DFT results

## Zr<sub>4</sub>Al<sub>2</sub>SbP (space group Pm)
DFT (PBEsol) results
volume: 19 Å³ per atom

## InGaAl₂O₆ (space group #8)
HSE06@PBE results
theoretical band gap: 4.5 eV

## AlSb (space group F-43m), (1 1 0) surface plane, film 13.1 angstroms in thickness
HSE06@PBE results
ionization potential: 5.1 eV
experiment: ionisation energy 5.22 eV (single crystal, (110) face, 2e+17 carriers per cm³, 300 K, p-type, photoemission threshold)

## PtNi<sub>4</sub> (space group C2/m)
DFT (PBEsol) results
theoretical band gap: 0.0 eV

## InAlN2 (space group I-42d), Hg substituting for Al, 1 in 10
DFT (PBEsol) results
theoretical widest gap near the Fermi level: 0.671 eV
theoretical gap between filled and empty levels: 0.000 eV
experiment: Al0.5In0.5N (alloy, wurtzite, P63mc): optical gap 2.56 eV (film, sputtered on sapphire, degenerate n-type 10^20-10^21 cm-3, Burstein-Moss shifted)

## NaH (space group I4/mmm), Ba substituting for Na, under +1% of biaxial strain in the (001) plane, 1 in 16
DFT (PBEsol) results
remark: doubtful
net spin moment of the cell: 1 μB

## PdAg<sub>3</sub>, thin (100)-oriented layer, thickness ≈ 10 Å, Cd substituted for the outermost Pd
DFT (PBE) results
mean distance to the nearest neighbour: 2.865 Å
height between the outermost atoms: 8.566 Å
distance from a replaced site to the nearest atom of the rest of the film: 2.911 Å

## Fe<sub>3</sub>Pt, thin (111)-oriented layer, thickness ≈ 9 Å, Ni substituted for the outermost Fe
DFT (PBE) results
mean distance to the nearest neighbour: 2.525 Å
height between the outermost atoms: 6.397 Å
distance from a replaced site to the nearest atom of the rest of the film: 2.500 Å

## ordered Hg<sub>0.5</sub>Zn<sub>0.5</sub>Se (space group P6<sub>3</sub>mc), (10-10) surface plane, film 11.0 angstroms in thickness
DFT (PBE) results
electron affinity: 4.8 eV

## L12 LuPd<sub>3</sub>, neutral lutetium vacancy, 32-site supercell, μ_Pd at the Pd-rich limit
r2SCAN meta-GGA results
defect formation energy: 1.9 eV

## WMo3 (space group P4/mmm), neutral Mo-on-W antisite, 32-atom cell, W-rich
DFT (PBEsol) results
defect formation energy: 0.0 eV

## Si<sub>11</sub>C (space group Cm), neutral silicon vacancy (site 2 of 11), 36-atom supercell
DFT (PBEsol) results
density of states within about 0.4 eV of the Fermi level: 0.164 states/eV per atom

## NaScZn4N4 (space group P2/m), (100) surface, 11.5 Å film
DFT (PBEsol) results
surface energy: 0.8 J/m²

## gamma-brass Ir<sub>2</sub>Zn<sub>11</sub>, neutral zinc-on-iridium antisite, 26-atom supercell
DFT (PBE) results
remark: doubtful
density of states within about 0.4 eV of the Fermi level: 0.153 states/eV per atom

## ReWMo<sub>2</sub>P<sub>4</sub>I<sub>4</sub> (space group Pm)
optB88-vdW results
density of states within about 0.4 eV of the Fermi level: 0.584 states/eV per atom

## CdCl<sub>2</sub>, neutral chlorine vacancy in a sheet, biaxial strain ε<sub>∥</sub> = +0.8%, cell size 36 atoms
DFT (PBEsol) results
remark: doubtful
ionization potential: 5.1 eV